DFT results

With r2SCAN+D3(BJ), we obtain for the Te_Se defect (next to 3 Hf) in Hf2ZrS4Se2 (space group No. 156) (1 in 8) a substitution energy of 0.97 eV.

With rev-vdW-DF2, we obtain for the Al_B defect in SrIr2B2 (space group No. 70) (1 in 12) (remark: doubtful: it includes the strain energy of another functional's geometry) a substitution energy of 0.60 eV.

With AM05, we obtain for the Co_Pd defect in PdAl2 (space group No. 225) (1 in 8) (remark: doubtful: it includes the strain energy of another functional's geometry) a substitution energy of 0.82 eV.

With DFT (LDA), we obtain for the As_Si defect (10-fold site) in Co2AuSi4 (space group No. 166) (1 in 16) (remark: doubtful: it includes the strain energy of another functional's geometry) a substitution energy of 0.74 eV.

Calculations on Pb substituting for In in Mg2RuIn (space group P63/mmc) (1 in 8) with DFT-PBEsol yield a substitution energy of 0.39 eV.

Calculations on Sb substituting for As in LaAsO4 (space group I41/a) (1 in 10) with DFT-r2SCAN (remark: doubtful: the cell isn't fully relaxed) yield a substitution energy of 0.60 eV.

Calculations on Al substituting for Ge (site 9 of 13) in Ge13Si3 (space group R3m) (1 in 39) with DFT-r2SCAN (remark: doubtful) yield a substitution energy of 0.27 eV.

Calculations on Mo substituting for Lu in M'-LuTaO4 (space group P2/c) (1 in 4) with mBEEF (remark: doubtful: it includes the strain energy of another functional's geometry) yield a substitution energy of 6.01 eV.

Calculations on the F_O defect (site 4 of 6) in VO3 (space group No. 12) (1 in 24) with HSE06+D3(BJ) (remark: doubtful: it includes the strain energy of another functional's geometry) yield a substitution energy of -0.62 eV.

Calculations on the S_N defect (site 1 of 6) in YSc3In2N6 (space group No. 156) (1 in 24) with SevenNet-0 (machine-learned potential) yield a substitution energy of 0.98 eV.

Calculations on the As_Ge defect in ordered WGe0.5Si1.5 (space group No. 11) (1 in 4) with DFT-PBEsol yield a substitution energy of 0.51 eV.

With DFT-r2SCAN, we obtain for Se substituting for S (site 2 of 8) in TiMo2VS8 (space group P3m1) (1 in 24) (remark: doubtful: it includes the strain energy of another functional's geometry) a substitution energy of 0.42 eV.

Calculations on Cs substituting for K in K2HfTaO6 (space group Fm-3m) (1 in 8) with DFT-r2SCAN yield a substitution energy of 1.24 eV.

Calculations on the In_Mo defect in TaMoS3Te (space group No. 10) (1 in 4) with rMS-RPBEl (remark: doubtful: it includes the strain energy of another functional's geometry) yield a substitution energy of 3.28 eV.

Calculations on Sb substituting for Nb in Li2NbO3 (space group C2/m) (1 in 6) with DFT-PBEsol yield a substitution energy of 4.35 eV.

Calculations on the Zn_Ca defect in Li2CaMgCl6 (space group No. 146) (1 in 4) with DFT-PBEsol yield a substitution energy of 4.18 eV.

Calculations on Sn substituting for Si (site 4 of 4) in Si7C2Ge5 (space group C2) (1 in 21) with DFT-r2SCAN yield a substitution energy of 0.57 eV.

With r2SCAN+SOC, we obtain for the Au_Ag defect (5-fold site) in La2Ag3InAl4 (space group No. 115) (1 in 12) (remark: doubtful: it includes the strain energy of another functional's geometry) a substitution energy of -1.37 eV.

With r2SCAN+rVV10, we obtain for Sn substituting for P (site 5 of 6) in InGa4BP6 (space group P3m1) (1 in 24) (remark: doubtful) a substitution energy of 2.50 eV.

Calculations on Zn substituting for Ag in a sheet of Ag2TcBr6 (1 in 8) with PET-OMAD-S (machine-learned potential) yield a substitution energy of -1.41 eV.

Calculations on Sb substituting for Hf in 1T-HfSe2 (space group P-3m1) (1 in 9) with HSE06+D3(BJ) (remark: doubtful: it includes the strain energy of another functional's geometry) yield a substitution energy of 4.54 eV.

With DFT-r2SCAN, we obtain for the Ti_Zr defect (site 1 of 2) in ordered ZrIn0.5Al0.5 (space group No. 119) (1 in 18) a substitution energy of 0.32 eV.

With PET-OMat-S (machine-learned potential), we obtain for K substituting for Sr in SrMg6Ag2 (space group P4/mmm) (1 in 4) a substitution energy of 1.27 eV.

Calculations on the Li_Ti defect in 1T-TiS2 (1 in 9) with rVV10 yield a substitution energy of 3.83 eV.

With r2SCAN+D4, we obtain for the O_N defect (next to 1 Al) in In3AlN3P (space group No. 156) (1 in 12) a substitution energy of -1.95 eV.

Calculations on Au substituting for Pt in 1T-PtSe2 (space group P-3m1) (1 in 9) with r2SCAN+rVV10 (remark: doubtful: it includes the strain energy of another functional's geometry) yield a substitution energy of 1.75 eV.

With WC, we obtain for the Au_Co defect in PdCoO2 delafossite (1 in 7) (remark: doubtful: it includes the strain energy of another functional's geometry) a substitution energy of 5.31 eV.

Calculations on the Sc_V defect in MoVSe2Te2 (space group No. 156) (1 in 4) with PET-OMat-S (machine-learned potential) (remark: doubtful: it includes the strain energy of another functional's geometry) yield a substitution energy of -0.90 eV.

With DFT-r2SCAN, we obtain for Sn substituting for As in Pb2AsI (space group R3m) (1 in 7) a substitution energy of 0.95 eV.

Calculations on the Ge_As defect in As2O3 (space group No. 5) (1 in 12) with rVV10 yield a substitution energy of 0.63 eV.

With DFT-PBEsol, we obtain for the P_S defect (site 1 of 3) in La3MnGaS7 (space group No. 173) (1 in 14) (remark: not the ground state) a substitution energy of 2.31 eV.

With DFT-HSE06, we obtain for the Ga_In defect in Zr2AgIn (space group No. 139) (1 in 8) a substitution energy of -0.35 eV.